Q: What does r2SCAN ΔSCF on r2SCAN+rVV10 geometries give for a surface Ir atom (bonded to 9 Ir, and to O of the adsorbate; 0.1 Å above the adsorbate-free surface's top heavy atom; one of 3 alike) beside intact adsorbed Ti(OiPr)4 on bare Ir(111) slab (coverage 0.63 per nm²) (remark: its lab check passed, but had no case like this)?
A: The BE(Ir 4f7/2) relative to the Fermi edge with single-line experimental calibration is 60.64 eV, the ΔBE(Ir 4f7/2) vs. the substrate peak is -0.17 eV, the initial-state component of the Ir 4f7/2 binding energy shift with respect to the substrate line is -0.21 eV and the final-state component of the Ir 4f7/2 CLS (referenced to the substrate line) is 0.04 eV.